Formula	Symmetry	System	Method	Remark	Result
TiWO5	P-1	-	r2SCAN+rVV10	-	heat of formation -2.76 eV atom⁻¹
Sr3YTiO6	R-3c	-	r²SCAN	-	shear modulus G 64 GPa; Young's modulus of elasticity 160 GPa
Co3Ni2Cu8	R-3m	-	r²SCAN	the magnetic order is undecided	site magnetic moment (max.) 1.99 μB; saturation magnetization 0.56 T; absolute spin polarisation at the Fermi level 57 %; energy gain of the FM state over the most stable alternative spin configuration 1 meV per magnetic atom
Ag5Au3Si2	Cmcm	non-spin-polarized	r²SCAN	-	calculated energy gap 0.00 eV